Calculated properties

Calculations on the reaction O-H* + Ru(cymene)(chd) → O-Ru(cymene)(chd·H)* (Ru(cymene)(chd) = (1,3-cyclohexadiene)(p-cymene)ruthenium) at a full inhibitor layer of bis(dimethylamino)dimethylsilane (bound by SiMe2(NMe2)2 + H* → SiC4H12N* + C2H7N; 2.1 per nm²) on a-SiO2 with an OH site density of 4.1 sites/nm² (at a gas pressure of 10 Pa, in a 1.45 nm² simulation cell) with transition-state theory on optB88-vdW//r2SCAN+rVV10 (remark: not checked against measurements; an unconfirmed saddle; one patch of a glass that a learned potential made; the slab has a lower form; with estimated vibrations) yield an Arrhenius E_a of the reaction from the adsorbed state at 250 °C of 1.77 eV, a base-10 logarithm of the unimolecular rate constant from the adsorbed state in s⁻¹ at 250 °C of -5.1, a log10(k_rev/s⁻¹) at 250 °C of 11.1 and a lg(r_f / s⁻¹) per site, reverse reaction excluded, T = 250 °C of -9.7. With transition-state theory on r2SCAN+rVV10, we obtain for the reaction MoCl4* + H2 → MoHCl3* + HCl on amorphous Si3N4 (4.3 NH2 and 4.3 NH per nm²) with MoCl5 chemisorbed at a surface N-H site as N-MoCl4* after loss of HCl (at a gas pressure of 10 Pa, in a 1.16 nm² simulation cell) (remark: not checked against measurements; its edge-sharing tetrahedra may be unusually reactive; one patch of a glass that a learned potential made; the precursor's own reaction is doubtful; the slab has a lower form) an Arrhenius E_a of the reaction from the adsorbed state at 250 °C of 1.00 eV, a log10 A (s⁻¹), reaction from the adsorbed state, 250 °C of 9.6, a base-10 logarithm of the unimolecular rate constant from the adsorbed state in s⁻¹ at 250 °C of 0.0 and a log10 of the reaction probability at 250 °C of -12.7.